DyCd2 in P6/mmm by DFT (r2SCAN) -> r2SCAN electron-phonon resistivity at 300 K in the lowest-resistivity direction, including any SOC correction 25.74 μΩ cm
TiNbC2 in #166 by DFT (r2SCAN) -> r2SCAN electron-phonon resistivity at 300 K in the lowest-resistivity direction, including any SOC correction 18.11 μΩ cm
SmPdGa in #62 by DFT (r2SCAN) -> r2SCAN electron-phonon resistivity at 300 K in the lowest-resistivity direction, including any SOC correction 50.56 μΩ cm
Sc3N2S in #194 by DFT (r2SCAN) -> r2SCAN electron-phonon resistivity at 300 K in the lowest-resistivity direction, including any SOC correction 11.86 μΩ cm
YB4 (yttrium tetraboride) in #127 by DFT (r2SCAN) -> r2SCAN electron-phonon resistivity at 300 K in the lowest-resistivity direction, including any SOC correction 12.29 μΩ cm
Zr4CN in #109 by DFT (r2SCAN) -> r2SCAN electron-phonon resistivity at 300 K in the lowest-resistivity direction, including any SOC correction 37.48 μΩ cm
Ru4Rh5 in #139 by DFT (r2SCAN) -> r2SCAN electron-phonon resistivity at 300 K in the lowest-resistivity direction, including any SOC correction 11.98 μΩ cm
Y3InN2 in P63/mmc by DFT (r2SCAN) -> r2SCAN electron-phonon resistivity at 300 K in the lowest-resistivity direction, including any SOC correction 23.99 μΩ cm
ScNi4As2 in #136 by DFT (r2SCAN) -> r2SCAN electron-phonon resistivity at 300 K in the lowest-resistivity direction, including any SOC correction 21.32 μΩ cm
niobium indium carbide MAX phase by DFT (r2SCAN) -> r2SCAN electron-phonon resistivity at 300 K in the lowest-resistivity direction, including any SOC correction 20.02 μΩ cm
Mo2Si in #162 by DFT (r2SCAN) -> r2SCAN electron-phonon resistivity at 300 K in the lowest-resistivity direction, including any SOC correction 27.57 μΩ cm
L21 Cu2TiIn by DFT (r2SCAN) -> r2SCAN electron-phonon resistivity at 300 K in the lowest-resistivity direction, including any SOC correction 18.41 μΩ cm
La3AgO in #63 by DFT (r2SCAN) -> r2SCAN electron-phonon resistivity at 300 K in the lowest-resistivity direction, including any SOC correction 107.11 μΩ cm
rock-salt zirconium nitride in #225, spin-orbit: if heavy by DFT (r2SCAN) -> r2SCAN electron-phonon resistivity at 300 K in the lowest-resistivity direction, including any SOC correction 14.45 μΩ cm, r2SCAN electrical resistivity anisotropy ratio (max/min, including any SOC correction) 1.00, ρph(77 K) from Ziman's formula (r2SCAN, with any SOC correction) 1.39 μΩ cm, (1/ρ)(dρ/dT) of the phonon-limited resistivity at 300 K in r2SCAN with any SOC correction 0.421 % per K, τ_Drude (300 K, r2SCAN, SOC-corrected where applicable) 4.3 fs, plasma energy ħω_p calculated with r2SCAN, including any SOC shift 8.90 eV
Sc5GeS4 in #87 by DFT (r2SCAN) -> r2SCAN electron-phonon resistivity at 300 K in the lowest-resistivity direction, including any SOC correction 23.41 μΩ cm
Ho5AsS5 in #12 by DFT (r2SCAN) -> r2SCAN electron-phonon resistivity at 300 K in the lowest-resistivity direction, including any SOC correction 20.63 μΩ cm